bis(hexafluoroacetylacetonato)palladium adsorbed on α-cristobalite SiO2(101) with 4.9 single silanols per nm² (coverage 0.61 per nm², intact) was studied in HSE06-D3//r²SCAN+rVV10 (remark: the same calculation in r2SCAN+rVV10 missed its lab check), where its energy of adsorption, negative when adsorption is favorable equals -1.10 eV.